Computed values

At the r²SCAN ΔSCF on r²SCAN+rVV10 geometries level, a surface O atom (bonded to 2 Zr, and to Si of the adsorbate; 0.2 Å above the adsorbate-free surface's top heavy atom) beside reacted Si2Cl6 (split into Cl4Si2 (on O and Zr) and 2 × Cl (on Zr)) on bare monoclinic-phase ZrO2 (-111) substrate (coverage 0.75 per nm²) (remark: its lab check passed, but had no case like this; other products may be lower) shows a core-level O 1s binding energy (from the vacuum level of the adsorbate-free surface, calibrated to one measured line) of 536.55 eV, a core-level O 1s binding-energy shift (relative to the substrate's own line) of 1.40 eV, an initial-state part of the O 1s shift (relative to the substrate's own line) of 0.72 eV and a final-state (screening) part of the O 1s shift (relative to the substrate's own line) of 0.68 eV.

At the PBEsol ΔSCF on r²SCAN+rVV10 geometries level, a surface O atom (bonded to Si, and to Hf of the adsorbate; 0.3 Å below the adsorbate-free surface's top heavy atom) beside the adsorbed product of the step O-Hf(NEtMe)3* + N2H4 → O-Hf(NEtMe)2(NHNH2)* + HNEtMe (earlier: Hf(NEtMe)4 binds at O-H and loses NEtMe as HNEtMe) on hydroxylated α-cristobalite SiO2(101) (single silanols, 4.9 OH/nm²) (coverage 0.61 per nm²) (remark: its lab check passed, but had no case like this; the product may have lower forms) shows a core-level O 1s binding energy (from the vacuum level of the adsorbate-free surface, calibrated to one measured line) of 536.56 eV and a core-level O 1s binding-energy shift (relative to the substrate's own line) of -1.38 eV.

According to HSE06 ΔSCF on r²SCAN+rVV10 geometries, an O atom (in ClMoO2; bonded to Mo, and to Hf of the surface) of the adsorbed product of the step O-H* + MoO2Cl2 → O-MoO2Cl* + HCl on a-HfO2 (6.7 OH/nm²) (coverage 0.84 per nm²) (remark: its lab check passed, but had no case like this; one small patch, and a learned potential made the glass; the product may have lower forms) has a core-level O 1s binding energy (from the vacuum level of the adsorbate-free surface, calibrated to one measured line) of 535.02 eV and a core-level O 1s binding-energy shift (relative to the substrate's own line) of 0.67 eV.

At the r²SCAN ΔSCF on r²SCAN+rVV10 geometries level, an O atom (bonded to N) of intact adsorbed N2O on bare Si(100), with buckled dimers (p(2×2)) (coverage 0.85 per nm²) (remark: at best metastable, as a reacted form is lower; less sure, as electrons probably drifted into a level that the hole pulls down) shows a core-level O 1s binding energy (from the vacuum level of the adsorbate-free surface, calibrated to one measured line) of 535.85 eV.

According to PBEsol ΔSCF on r²SCAN+rVV10 geometries, a surface O atom (bonded to Ir, and to C of the adsorbate; 0.8 Å above the adsorbate-free surface's top heavy atom) beside intact adsorbed hexafluorobutadiene on Ir(111) surface with a 1/4 ML (2×2) oxygen overlayer in fcc hollow sites (coverage 0.98 per nm²) (remark: its lab check passed, but had no case like this; at best metastable, as a reacted form is lower; a bond of the surface opens) has a core-level O 1s binding energy (from the Fermi level, calibrated to one measured line) of 530.75 eV.

According to r²SCAN ΔSCF on r²SCAN+rVV10 geometries, a surface O atom (bonded to 3 Zn, and to In of the adsorbate; 0.1 Å below the adsorbate-free surface's top heavy atom) beside the adsorbed product of the step O-H* + InMe3 → O-InMe2* + CH4 on ZnO(0001) (wurtzite, hydroxylated, 5.6 bridging OH/nm²) (coverage 0.92 per nm²) (remark: its lab check passed, but had no case like this; the slab has an unscreened polarization field; the slab's own field lowers the top's lines by roughly 0.2 eV against the substrate's; the product may have lower forms) has a core-level O 1s binding energy (from the vacuum level of the adsorbate-free surface, calibrated to one measured line) of 532.39 eV, a core-level O 1s binding-energy shift (relative to the substrate's own line) of -0.89 eV and an initial-state part of the O 1s shift (relative to the substrate's own line) of -0.75 eV.

According to PBEsol ΔSCF on r²SCAN+rVV10 geometries, a surface O atom (bonded to Mo of the adsorbate; 1.6 Å above the adsorbate-free surface's top heavy atom) beside reacted MoF6 (turned into F6MoO (with O from the slab, on Al)) on amorphous Al2O3 with 7.2 F per nm² (coverage 0.90 per nm²) (remark: its lab check passed, but had no case like this; one small patch, and a learned potential made the glass; the surface is metastable, as it has a lower form; other products may be lower; less sure, as electrons probably drifted into a level that the hole pulls down) has a core-level O 1s binding energy (from the vacuum level of the adsorbate-free surface, calibrated to one measured line) of 539.40 eV and a core-level O 1s binding-energy shift (relative to the substrate's own line) of 1.66 eV.

According to PBEsol ΔSCF on r²SCAN+rVV10 geometries, a surface O atom (bonded to H and Ga, and to Sn of the adsorbate; 0.8 Å below the adsorbate-free surface's top heavy atom) beside reacted Sn(NMe2)4 (turned into C8H25N4Sn (with H from the slab, on Ga and O)) on a-InGaZnO4 (6.9 OH/nm²) (coverage 0.86 per nm²) (remark: its lab check passed, but had no case like this; one small patch, and a learned potential made the glass; the surface is metastable, as it has a lower form; other products may be lower) has a core-level O 1s binding energy (from the vacuum level of the adsorbate-free surface, calibrated to one measured line) of 536.87 eV and a core-level O 1s binding-energy shift (relative to the substrate's own line) of 2.23 eV.

At the PBEsol ΔSCF on r²SCAN geometries level, an O atom (bonded to 2 Hf at 1.97 to 2.01 Å and 1 Ti at 2.04 Å; 2.0 Å into the amorphous HfO2 from the electrode's outer plane) in a stack of a-HfO2/a-SiO2 between TiN(001) electrodes with 1.7 extra O atoms per nm² (remark: atoms' shifts narrowly missed their lab check; one small model of the interface; the oxide's binding energies are probably too high) shows a core-level O 1s binding energy (from the Fermi level, calibrated to one measured line) of 530.86 eV.

According to RPBE ΔSCF on r²SCAN+rVV10 geometries, an O atom (bonded to 2 O, and to Ru of the surface) of intact adsorbed O3 on 1 ML H(fcc)/Ru(0001) (coverage 0.99 per nm²) (remark: at best metastable, as a reacted form is lower; a bond of the surface opens) has a core-level O 1s binding energy (from the Fermi level, calibrated to one measured line) of 533.10 eV.

At the r²SCAN ΔSCF on r²SCAN+rVV10 geometries level, an O atom (bonded to H and C, and to 2 Mo of the surface) of intact adsorbed hexafluoroacetylacetone (enol) on Mo(110), with half a layer of O in threefold hollows (2×1) (coverage 0.89 per nm²) (remark: its lab check passed, but had no case like this; at best metastable, as a reacted form is lower) shows a core-level O 1s binding energy (from the Fermi level, calibrated to one measured line) of 533.74 eV.

According to HSE06 ΔSCF on r²SCAN+rVV10 geometries, a surface O atom (bonded to Ga, and to Hf of the adsorbate; level with the adsorbate-free surface's top heavy atom) beside the adsorbed product of the step O-H* + Hf(NMe2)4 → O-Hf(NMe2)3* + HNMe2 on GaAs(110) fully covered with Ga-OH and As-H groups (one OH per top Ga, one H per top As) (coverage 0.74 per nm²) (remark: its lab check passed, but had no case like this; the surface is metastable, as it has a lower form; the product may have lower forms) has a core-level O 1s binding energy (from the vacuum level of the adsorbate-free surface, calibrated to one measured line) of 534.30 eV.

According to r²SCAN ΔSCF, an O atom (bonded to 4 Al at 1.82 to 2.14 Å; 4.4 Å into the amorphous Al2O3 from the electrode's outer plane) in a stack of a-Al2O3 between two Mo(110) contacts (6.2 extra O/nm²) (remark: atoms' shifts narrowly missed their lab check; one small model of the interface; the stack has a lower, rebuilt form; the oxide's binding energies are probably too high) has a core-level O 1s binding energy (from the Fermi level, calibrated to one measured line) of 533.14 eV.